- SnSe2, sheet, two layers, parallel, Se over a deeper Se: HSE06@PBE computed energy band gap 1.3 eV